First-principles data

r2SCAN meta-GGA gives MgSe (Cm) a hole effective mass (harmonic mean over directions) of 0.619 m_0.